At the PBE0-D3(BJ)//ωB97X-D3(BJ) level, the gas-phase dissociative ionization e⁻ + ZrEtCl → ZrCl⁺ + C2H5 + 2 e⁻ (remark: not checked against measurements; a ground state's spin is unsure) shows a thermodynamic threshold energy at 0 K of 9.52 eV. According to RPBE, Sn_4 supported on bare W2N(001) with the tetragonal β-Mo2N structure (lowest form found, unreacted with the surface) (remark: the same calculation in r2SCAN+rVV10 missed its lab check; the surface is metastable, as it has a lower form) has an Eb/n relative to isolated adatoms (positive = attractive) of -0.25 eV, an average binding energy per atom of the supported cluster, free-atom reference (positive = bound) of 3.68 eV and a dissociation energy into adsorbed 2-atom and 2-atom clusters of 0.82 eV. According to r²SCAN on HSE06 geometries, V(Hf) in baddeleyite-type HfO2 (charge +1, spin 1/2, about C1 symmetry, nucleus: O with 3 Hf at 2.10 to 2.22 Å and 1 O at 2.19 Å, with the most spin) (remark: a lower, rearranged state exists; the state is in doubt) has a ¹⁷O quadrupole coupling constant of -9.80 MHz and a Voronoi spin population of the atom of 0.622 electrons. According to optB88-vdW//rev-vdW-DF2, SiFI on the Ru/Si-terminated CsCl-type RuSi(110) surface (remark: the same calculation in rev-vdW-DF2 missed its lab check) has an energy of formation from HF(g), SiH4(g), HI(g) and H2(g) of -3.06 eV. According to r²SCAN+rVV10, O-deficient, Sr-doped monoclinic Hf0.5Zr0.5O2 (P21/c), 3.12% of cation sites holding Sr and 1.56% of O sites empty for charge neutrality (clamped to the polar phase's (111) plane at +3% biaxial strain, in its own lowest orientation, one quasi-random Zr16Hf15SrO63 cell) has a density ρ of 7.926 g/cm³ and an effective polar phonon frequency ω_eff of 331 cm⁻¹. At the PBE0-D3(BJ)//ωB97X-D3(BJ) level, the gas-phase dissociative electron attachment e⁻ + Si(OMe)3(OtBu) → Si(OMe)3 + OtBu⁻ (remark: not checked against measurements) shows a thermodynamic threshold energy at 0 K of 3.47 eV. At the r²SCAN level, an In atom (bonded to 6 O at 2.13 to 2.26 Å) in amorphous In-Ga-Zn-O (In:Ga:Zn = 2:1:2) (defect-free, quenched sample 3) (remark: such values missed their lab check, which had only other elements; a learned potential made the glass) shows a nuclear quadrupole interaction constant C_Q(¹¹⁵In) of -188 MHz and an electric field gradient asymmetry parameter of 0.24. At the r²SCAN ΔSCF level, S(O) in α-quartz SiO2 (charge 0, atom: O with 2 Si at 1.61 to 1.63 Å, 3.1 Å from the defect) (remark: such values missed their lab check) shows a ΔBE(O 1s) vs. defect-free bulk of 0.05 eV, an initial-state component of the oxygen 1s XPS chemical shift, referenced to the defect-free host of 0.19 eV and a final-state contribution to the O 1s core-level shift relative to the perfect crystal of -0.14 eV. According to r²SCAN+rVV10//rev-vdW-DF2, Al(dmap)Cl2 adsorbed on Al/Ni-terminated NiAl(110) (dmap: 1-dimethylamino-2-propoxide) (remark: the same calculation in rev-vdW-DF2 missed its lab check on binding energies; an adsorbate has partly split) has a ΔG of adsorption at 200 °C and a pressure of 10 Pa, harmonic adsorbate model of -0.46 eV, a ΔG of adsorption at 300 °C and a pressure of 10 Pa, harmonic adsorbate model of -0.18 eV and a ΔG of adsorption at 400 °C and a pressure of 10 Pa, harmonic adsorbate model of 0.09 eV. According to r²SCAN ΔSCF on HSE06 geometries, an O atom (bonded to 2 Si at 1.64 Å with an angle of 130°; 3.6 Å from the defect's centre; 1.2 Å into the amorphous SiO2 from the interface) at a Si dangling bond (backed by three Si, a model of the Pb1 centre) (charge 0; spin moment 1 μB; 0.8 Å into the Si from the interface) in a stack of model 4 of the SiO2/Si(001) interface (remark: atoms' shifts narrowly missed their lab check; one small model of the interface; the mean of any spin-split line) has a ΔBE(O 1s) vs. the interior mean of defect-free amorphous SiO2 of -0.68 eV. According to DD-PBE0 on r²SCAN+rVV10 cells, amorphous TiO2 (remark: a learned potential made the glass) has a calculated band gap measured between the tail-state edges of 4.30 eV. At the PBE0-D3(BJ)//ωB97X-D3(BJ) level, gaseous InMeI (name: iodo(methyl)indium) (remark: not checked against measurements) shows an IE_v of 7.54 eV, an adiabatic ionisation energy of 6.67 eV and an electron affinity E(optimized neutral) − E(optimized anion) of 2.14 eV.